Simulation summary

crystal, space group, theory, remark, formation energy [eV/atom]
HfTiN2, P4/nmm, DFT (PBEsol), doubtful: it includes the strain energy of another functional's geometry, -1.92